DFT results

According to r2SCAN meta-GGA, NiCu [P4/nmm] has a Ni atomic magnetic moment μ(Ni) of 0.69 μB.
At the r²SCAN+U level, CaNi2F6 [P-31m] shows a Ni atomic magnetic moment μ(Ni) of 1.75 μB and a F atomic magnetic moment μ(F) of 0.06 μB.